At the r2SCAN+rVV10 level, an S atom (bonded to H and C, and to 2 W of the surface) of intact adsorbed EtSH on bare W(110) (coverage 0.88 per nm²) (remark: at best metastable, as a reacted form is lower) shows an internuclear distance of the sulfur-hydrogen bond of 1.36 Å, an internuclear distance of the sulfur-carbon bond of 1.84 Å, a smallest r(S–W) to a substrate atom of 2.42 Å, a length of the longest bond from sulfur to surface tungsten of 2.43 Å and a height z (z = 0 at the top heavy atom of the adsorbate-free surface) of 2.0 Å.
According to r2SCAN, a Zn atom (bonded to 4 O at 1.98 to 2.08 Å) in amorphous multicomponent oxide with In, Ga and Zn cations in a mole ratio of 2:1:3 (defect-free, quenched sample 1) (remark: such values missed their lab check; a learned potential made the glass) has a zinc-67 quadrupolar coupling C_Q of 17.0 MHz and an electric-field-gradient (EFG) asymmetry η of 0.43.